| Formula | Symmetry | Case | Method | Remark | Result |
|---|---|---|---|---|---|
| InGa₃PSb₃ | #38 | biaxial ε∥ = +3%, (100) plane | PET-MAD-S 1.6 (machine-learned potential) | - | strain energy 16.32 meV per atom; mean in-plane normal stress in the tension-positive convention 2.988 GPa |
| Ag15P4S16Cl3 | I-43d | -1.5% biaxial strain in the (110) plane | r2SCAN+D3(BJ) | doubtful: the cells may differ in a second way, such as a distortion that only some of them made, so their differences needn't come from the stated change | strain energy -2.007 meV per atom; mean in-plane normal stress in the tension-positive convention 0.004 GPa |
| TaAs2 | C2/m | +3% uniaxial strain along [010] | PET-OMAD-S (machine-learned potential) | - | strain energy 7.124 meV per atom; tension-positive uniaxial stress 4.480 GPa |
| In2Ga2P3As | Pm | +1.5% biaxial strain in the (001) plane, other dimensions held | SevenNet-l3i5 (machine-learned potential) | - | strain energy 4.509 meV per atom; mean in-plane normal stress in the tension-positive convention 1.951 GPa |
| KNaBeGeCl6 | R3 | +2% biaxial strain in the (0001) plane | PET-OMat-S+D3(BJ) (machine-learned potential) | - | strain energy 1.453 meV per atom; mean in-plane normal stress in the tension-positive convention 0.413 GPa |
| SrNiCuSi | #186 | +1.6% strain along [112̄0], no Poisson relaxation | MACE-MPA-0 (machine-learned potential) | - | strain energy 2.538 meV per atom; tension-positive uniaxial stress 2.579 GPa |
| Pt₂Pd₃Cu | #123 | +1.6% [100] uniaxial strain | EAM (force field) | - | strain energy 1.779 meV per atom; tension-positive uniaxial stress 2.400 GPa |
| Ti₃Sn | #221 | biaxial ε∥ = -1.6%, (001) plane | SevenNet-0 (machine-learned potential) | - | strain energy 2.069 meV per atom; mean in-plane normal stress in the tension-positive convention -1.169 GPa |